DFT results

the second transition state in the aqueous cleavage of the Zr-O bond of Zr(OH)3-OZr(OH)3 (a cluster model of ZrO2) by H3PO4, 4 further explicit waters, etchant at 1 mol/L, a path on which the metal first binds the new group; at this point: H transfer; ωB97M-V/SMD//B3LYP-D4; bond order (Wiberg) of the Zr–O linkage to the departing fragment: 0.30; IAO charge on the central Zr atom: 1.75 e; net atomic charge of the leaving O from IAO population analysis: -0.76 e
first transition state for cleavage of the Zr–O bond in the ZrO2 cluster model Zr(OH)F2-OZr(OH)3 by HF2⁻ in aqueous solution, 3 further explicit waters, etchant at 1 mol/L, a path on which the metal first binds the new group; at this point: Zr-F forms and H transfer; ωB97M-V/SMD//B3LYP-D4; bond order (Wiberg) of the Zr–O linkage to the departing fragment: 0.46; IAO charge on the central Zr atom: 1.85 e; net atomic charge of the leaving O from IAO population analysis: -0.83 e; Wiberg bond index of the forming Zr–F bond: 0.05
the third transition state in the aqueous cleavage of the Zr-O bond of ZrF3-OZr(OH)3 (a cluster model of ZrO2) by H2O2 (keeping its O-O bond), 3 further explicit waters, etchant at 1 mol/L, a path on which the metal first binds the new group; at this point: H transfer; ωB97M-V/SMD//B3LYP-D4; bond order (Wiberg) of the Zr–O linkage to the departing fragment: 0.39; IAO charge on the central Zr atom: 1.81 e; net atomic charge of the leaving O from IAO population analysis: -0.82 e
fourth transition state in the aqueous cleavage of the Zr-O bond of ZrF3-OSi(OH)3 (a cluster model of a silicate of Zr) by HF2⁻, 3 further explicit waters, etchant at 1 mol/L, a path on which the metal first binds the new group; at this point: Zr-O breaks; ωB97M-V/SMD//B3LYP-D4; bond order (Wiberg) of the Zr–O linkage to the departing fragment: 0.13; IAO charge on the central Zr atom: 1.89 e; net atomic charge of the leaving O from IAO population analysis: -0.90 e
the first transition state in the aqueous cleavage of the Zr-O bond of Zr(OH)3-OZr(OH)3 (a cluster model of ZrO2) by NH2OH (by its O), 3 further explicit waters, etchant at 1 mol/L, a path on which the metal first binds the new group; at this point: Zr-O forms and H transfer; ωB97M-V/SMD//B3LYP-D4; bond order (Wiberg) of the Zr–O linkage to the departing fragment: 0.51; IAO charge on the central Zr atom: 1.77 e; net atomic charge of the leaving O from IAO population analysis: -0.83 e; Wiberg bond index of the forming Zr–O bond: 0.07